[r²SCAN] MgPt2Ti [P4/mmm]: calculated band gap = 0.00 eV
[HSE] F4Li2V [Imma]: calculated band gap = 4.52 eV